{"compound": "gaseous Ti(C5Me5)(OMe)", "system": "name: methoxo(pentamethylcyclopentadienyl)titanium", "method": "ωB97M-V//ωB97X-D3(BJ)", "remark": "a ground state's spin is unsure; more diffuse functions might bind the anion more", "Ti 4s share of the extra electron's orbital in the relaxed anion [%]": 47, "Ti 3d share of the extra electron's orbital in the relaxed anion [%]": 29, "share of the extra electron's orbital in the relaxed anion that lies outside the free atoms' occupied shells [%]": 16, "root-mean-square radius of the extra electron's orbital in the relaxed anion [Å]": 3.2}
{"compound": "baddeleyite-type HfO2", "system": "C_O-W_Hf, charge 0, at a 3-fold site of O, C1 symmetry, local vibrational mode: the only one, mainly a stretch of W-C", "method": "r2SCAN", "share of the mode's kinetic energy (on the defect's C)": 0.94, "share of the mode's kinetic energy (on a W 1.77 Å from the defect's C)": 0.03}